First-principles data

r²SCAN+rVV10 run on Wulff shape of non-polar orthorhombic (Pbcn) Hf0.5Zr0.5O2, with water at a chemical potential of -1.5 eV from a free molecule's energy at 0 K, built from the faces (001), (010), (011), (100), (101), (110), (111) (remark: not checked against measurements) finished: area share of the (110) faces = 0.0 %, area share of the (111) faces = 79 %, area share of the (010) faces = 8 %, area share of the (100) faces = 5 %, area share of the (001) faces = 8 %, area share of the (011) faces = 0.0 %
r²SCAN+rVV10 run on Wulff shape of rutile (P42/mnm) SnO2, bare, built from the faces (001), (100), (101), (110) (remark: not checked against measurements) finished: area share of the (110) faces = 38 %, area share of the (100) faces = 20 %, area share of the (101) faces = 42 %, area share of the (001) faces = 0.0 %